Simulation summary

* BiInSe (space group #166), element: In: r²SCAN, initial state alone average indium 3d5/2 XPS binding energy (initial-state estimate) 444.96 eV, site-to-site spread (max − min) of In 3d5/2 binding energies in the initial-state approximation 0.00 eV